When the reaction O-Ni(acac)* + H2S → O-Ni(SH)* + Hacac (co-reactant's ligand exchange; following O-H* + Ni(acac)2 → O-Ni(acac)* + Hacac; the grafted Ni is bonded to one O and one OH of the surface) on α-cristobalite SiO2(101) with 4.9 single silanols per nm² (1.63 nm² cell) is calculated with r2SCAN+rVV10, the transition-state Bader charge of the reacting Ni atom is 1.25 e and the transition-state Bader charge of the reacting S atom is -0.41 e.